Simulation summary

We ran r2SCAN+rVV10 on MgO(111) fluorinated to 13.1 bridging F per nm², then loaded with 8.7 adsorbed HF per nm² (0.92 nm² cell) (remark: a rebuilt layer, which a real surface needn't reach; from a provisional projection) and found that its mean ICOHP of the intact back bonds to Mg before the modification (lifted surface O bonded to 1 H of the added atoms) is -1.30 eV and its mean ICOHP of the intact back bonds to Mg after the modification (lifted surface O bonded to 1 H of the added atoms) is -1.71 eV.